{"formula": "Mg2Pb3S3Se2", "sg": "Imm2", "xc": "hybrid DFT (HSE06)", "theoretical bandgap energy [eV]": 1.05}
{"formula": "AlAuF₆", "sg": "R3̄", "xc": "DFT (r2SCAN)", "remark": "doubtful: a missing or small moment may come from starting with too little spin, or none", "ΔEf [eV per atom]": -2.30}
{"formula": "BaZn₂As₂", "sg": "P3̄m1", "xc": "optB88-vdW", "remark": "doubtful: the gap is so narrow that the bands may be crossed or inverted", "theoretical lowest direct bandgap [eV]": 0.077}
{"formula": "BaMgAg₂V₂O₈", "sg": "P3̄", "case": "[0001] axis strained uniaxially by -1.6%", "xc": "hybrid DFT (HSE06)", "V/N [Å3/atom]": 13.6}
{"formula": "Cs₂ZnS₂", "sg": "Ibam", "xc": "hybrid DFT (HSE06)", "theoretical lowest direct bandgap [eV]": 3.763}
{"formula": "Pb4Cd2Se3Te3", "sg": "Cm", "case": "at 4.5 GPa", "xc": "hybrid DFT (HSE06)", "theoretical lowest direct bandgap [eV]": 1.103}
{"formula": "ScPdCu₃Ni", "sg": "R3m", "case": "(0001) plane strained biaxially by +1.5%, remaining dimensions unchanged", "xc": "PET-OMat-S (machine-learned potential)", "energy relative to the unstrained structure [meV per atom]": 5.829, "avg. in-plane stress (+ = tension) [GPa]": 4.426}
{"formula": "C₁₀H₁₀Cl₆IN₂P", "sg": "C2/m", "xc": "HSE06+D3(BJ)", "theoretical lowest direct bandgap [eV]": 3.456}